Computed values

Calculations on the Cr interstitial in gallium arsenide (charge state +1, 5 unpaired electrons, free-carrier scattering neglected, defect concentration 1 × 10²⁰ cm⁻³) with HSE06 (partly with r2SCAN force constants) + T-matrix and Boltzmann transport (remark: the same calculation in r2SCAN missed its lab check on dopants that give free carriers; the defect's scattering is probably a little low; leaves out scattering by the defect's spin or reorientation) yield a mean defect scattering rate of 0.5 THz phonons of 0.021 ns⁻¹, a mean defect scattering rate of 1 THz phonons of 0.56 ns⁻¹, a mean defect scattering rate of 1.5 THz phonons of 8.1 ns⁻¹, a mean defect scattering rate of 2 THz phonons of 63 ns⁻¹, a mean defect scattering rate of 3 THz phonons of 32 ns⁻¹ and a mean defect scattering rate of 4 THz phonons of 130 ns⁻¹.
With r2SCAN + T-matrix and Boltzmann transport, we obtain for vanadium replacing In in rhombohedral indium gallium zinc oxide (R3m, rhombohedral) (ordered host, 1×10²⁰ defects per cm³ in charge state +2, excluding free-carrier scattering) (remark: this method missed its lab check on dopants that give free carriers; the defect's scattering is probably a little low; the change in the bonds probably reaches beyond the atoms calculated; the real, disordered material conducts heat much less well) a mean defect scattering rate of 1 THz phonons of 1.0 ns⁻¹ and a mean defect scattering rate of 1.5 THz phonons of 5.9 ns⁻¹.
With HSE06 (partly with r2SCAN force constants) + T-matrix and Boltzmann transport, we obtain for interstitial C in β-Si3N4 (P63/m) (charge -2, no free-carrier scattering, 1e20 defects/cm³) (remark: the same calculation in r2SCAN missed its lab check on dopants that give free carriers; the defect's scattering is probably a little low; this method makes the pure crystal's conductivity far too high) a mean defect scattering rate of 2 THz phonons of 1.8 ns⁻¹, a mean defect scattering rate of 3 THz phonons of 22 ns⁻¹, a mean defect scattering rate of 4 THz phonons of 44 ns⁻¹, a mean defect scattering rate of 6 THz phonons of 120 ns⁻¹, a mean defect scattering rate of 8 THz phonons of 140 ns⁻¹ and a mean defect scattering rate of 12 THz phonons of 140 ns⁻¹.
With PBEsol (partly with r2SCAN force constants) + T-matrix and Boltzmann transport, we obtain for Ta on C's site in 4H-SiC (P63mc) (4H polytype, quasi-cubic (k) C site, charge +2, 1 unpaired electron, Ta relaxed off the site, no free-carrier scattering, 1e20 defects/cm³) (remark: the same calculation in r2SCAN missed its lab check on dopants that give free carriers; the defect's scattering is probably a little low; leaves out scattering by the defect's spin or reorientation; from a small supercell, whose images affect the defect strongly) a mean defect scattering rate of 2 THz phonons of 11 ns⁻¹, a mean defect scattering rate of 3 THz phonons of 530 ns⁻¹, a mean defect scattering rate of 4 THz phonons of 250 ns⁻¹, a mean defect scattering rate of 6 THz phonons of 130 ns⁻¹, a mean defect scattering rate of 8 THz phonons of 210 ns⁻¹ and a mean defect scattering rate of 12 THz phonons of 240 ns⁻¹.
With r2SCAN + T-matrix and Boltzmann transport, we obtain for B replacing O in zinc oxide (defect charge +3, off-center B resembling an interstitial next to a vacancy, scattering by free carriers excluded, 1e20 defects per cm³) (remark: this method missed its lab check on dopants that give free carriers; the defect's scattering is probably a little low) a mean defect scattering rate of 1.5 THz phonons of 92 ns⁻¹, a mean defect scattering rate of 2 THz phonons of 140 ns⁻¹, a mean defect scattering rate of 3 THz phonons of 160 ns⁻¹ and a mean defect scattering rate of 4 THz phonons of 170 ns⁻¹.
Calculations on interstitial Zn in beta-Ga2O3 (C2/m) (charge +2, no free-carrier scattering, 1e20 defects/cm³) with PBEsol (partly with r2SCAN force constants) + T-matrix and Boltzmann transport (remark: the same calculation in r2SCAN missed its lab check on dopants that give free carriers; the defect's scattering is probably a little low) yield a mean defect scattering rate of 1.5 THz phonons of 9.8 ns⁻¹, a mean defect scattering rate of 2 THz phonons of 67 ns⁻¹, a mean defect scattering rate of 3 THz phonons of 160 ns⁻¹, a mean defect scattering rate of 4 THz phonons of 150 ns⁻¹ and a mean defect scattering rate of 6 THz phonons of 150 ns⁻¹.